{"formula": "gaseous TiF3(NCMe)", "case": "name: (acetonitrile)trifluorotitanium", "xc": "ωB97M-V//ωB97X-D3(BJ)", "remark": "not checked against measurements", "IE_ad [eV]": 6.97}
{"formula": "Si2N2O", "sg": "Cmc21", "case": "P on Si's site, charge 0, spin 1/2, about C1 symmetry, nucleus: O with 1 Si at 1.65 Å and 1 P at 1.69 Å, 1.69 Å from the atom with the most spin", "xc": "DD-PBE0 on HSE06 geometries", "remark": "this charge is never the stable one", "¹⁷O isotropic hyperfine coupling constant [MHz]": -133, "anisotropic ¹⁷O hyperfine coupling constant b (A∥ = a + 2b) [MHz]": -27.1, "CQ(¹⁷O) [MHz]": -6.01, "N↑ − N↓ in the atom's Voronoi cell [electrons]": 0.171}